* Ir(111) (clean surface), surface Ir atom (bonded to 9 Ir, and to N of the adsorbate; 0.1 Å above the adsorbate-free surface's top heavy atom; one of 3 alike) beside intact adsorbed W(NtBu)2(NMe2)2, areal coverage of 0.63 per square nanometer: r²SCAN on r²SCAN+rVV10 geometries Bader charge of Ir (ground state) 0.14 e, Bader charge of Ir (with the core hole, counting its charge) -0.02 e